Formula, Symmetry, Functional, Remark, ΔHf [eV atom⁻¹], expt.
alpha-titanium trichloride, -, MACE-MPA-0 (machine-learned potential), doubtful: it includes the strain energy of another functional's geometry, -1.72, "formation enthalpy -714.2 kJ/mol (D0_5, 298 K)"
ScTaPb2Ge2, C2, PET-OMAD-S (machine-learned potential), -, -0.03, -
cesium hexachlorogermanate (Cs2GeCl6), Fm-3m, DFT-r2SCAN, doubtful: it includes the strain energy of another functional's geometry, -1.64, "formation enthalpy -1451 kJ/mol (single crystal, 298 K)"
BrIn2P, Pmn2_1, PET-OMat-S+D3(BJ) (machine-learned potential), -, -0.36, -